Computed values

Within transition-state theory on ωB97M-V//r2SCAN+rVV10, the reaction Hf(NEtMe)4 → HfC12H32N4(H)* (in which the surface's O-H bond parts, with what it took from the surface in brackets; Hf(NEtMe)4 = tetrakis(ethylmethylamido)hafnium) on amorphous HfO2 with 6.7 OH per nm² (1.19 nm² cell, gas at 10 Pa) (remark: r2SCAN+rVV10 missed its lab check on sticking probabilities; crowded by its periodic images; includes a rearrangement of the surface; one patch of a glass that a learned potential made; the product can fall back, so it assumes a further step that takes 1 s; with estimated vibrations) is found to have a log10 of the net rate per site in s⁻¹, ignoring competing reactions (150 °C) of 4.0, a log10 of the net rate per site in s⁻¹, ignoring competing reactions (250 °C) of 4.1, a log10 of the net rate per site in s⁻¹, ignoring competing reactions (350 °C) of 4.0 and a log10 of the net rate per site in s⁻¹, ignoring competing reactions (450 °C) of 2.1.